[HSE] orthorhombic MnCo₃B₂ in Fmm2, No. 42: density of states within about 0.4 eV of the Fermi level = 0.261 states/eV per atom, spin polarisation near the Fermi level = -27.96 %, largest spin moment on one atom = 3.463 μB
[r²SCAN] monoclinic La₂Fe₂Si₂C in C2/m, No. 12: density of states within about 0.4 eV of the Fermi level = 0.487 states/eV per atom, highest zone-centre vibration of the computed cell = 813.0 cm⁻¹
[SG4] orthorhombic LaCuAl₂Ga in Fmm2, No. 42: density of states within about 0.4 eV of the Fermi level = 0.314 states/eV per atom, energy of mixing from LaCuGa3 and LaCuAl3 in the I4mm structure = -42.10 meV/atom
[r2SCAN+D3(BJ)] trigonal TiSnPt₃Se₁₀ in P3m1, No. 156, at p = 1.5 GPa: density of states within about 0.4 eV of the Fermi level = 0.207 states/eV per atom
[GGA-PBEsol] monoclinic ZnPbBiSb in Cc, No. 9: density of states within about 0.4 eV of the Fermi level = 0.241 states/eV per atom, shear modulus (Hill average) = 14.89 GPa, Young's modulus (Hill average) = 39.53 GPa, highest zone-centre vibration of the computed cell = 201.7 cm⁻¹, Poisson's ratio (Hill average) = 0.327, longitudinal speed of sound in a polycrystal = 2.796 km/s
[rVV10] 4Hb-tantalum disulphide in P6₃/mmc, No. 194, biaxially strained by +1% in the (0001) plane, cell otherwise fixed: density of states within about 0.4 eV of the Fermi level = 0.565 states/eV per atom, energy relative to the unstrained cell = 2.785 meV/atom, mean in-plane stress, positive in tension = 2.197 GPa
[r2SCAN+rVV10] monoclinic MoTeS₄ in P2/m, No. 10: density of states within about 0.4 eV of the Fermi level = 0.198 states/eV per atom, spin polarisation near the Fermi level = 95.84 %, highest zone-centre vibration of the computed cell = 317.3 cm⁻¹, largest spin moment on one atom = 1.758 μB
[r2SCAN+D3(BJ)] orthorhombic TaVSn₂ in Imm2, No. 44: density of states within about 0.4 eV of the Fermi level = 0.610 states/eV per atom, energy of mixing from VSn and TaSn in the P6/mmm structure = 22.77 meV/atom